Simulation summary

## hexagonal La2O3 (P-3m1), (11-22) surface
r2SCAN+rVV10 results
surface energy γ: 1.21 J m⁻²